Formula; Symmetry; Case; Theory; Result
Sc2S3 (scandium sulfide); No. 2; Sb at the S position (site 2 of 6), 1 out of 24; r²SCAN; "unit cell dimension a 6.406 Å; lattice parameter b 6.439 Å; lattice constant c 12.35 Å; mean dopant–neighbour distance over the 4 closest atoms 2.912 Å; change in average atomic volume 1.572 %"
ordered NiSe1.5S0.5; -; 2D form; r²SCAN; "unit cell dimension a 3.446 Å; lattice parameter b 11.93 Å; thickness d from the bottommost to the topmost atom 2.794 Å"